At the r²SCAN+D3(BJ) level, Cd₂Zr₂P₃Cl₃ (C2/m) shows a CBM effective mass of 0.87 m0.

At the PET-OMat-S (machine-learned potential) level, HfTi2NiSi4 (Pm) shows a Voigt–Reuss–Hill shear modulus of 60.29 GPa, a Young's modulus E in the Hill approximation of 158.8 GPa, a Poisson's ratio νH in the Hill approximation of 0.317, a longitudinal acoustic velocity (polycrystalline average) of 6.004 km s⁻¹, a transverse elastic wave velocity in the polycrystal of 3.108 km s⁻¹ and a Debye temperature (elastic) of 421.8 K.